MS-PBEl predicts that FeNi2Pt4 in Immm (remark: doubtful: it includes the strain energy of another functional's geometry) has an energy of mixing from FeNi6 and FePt6 in the Immm structure of -96.81 meV/atom.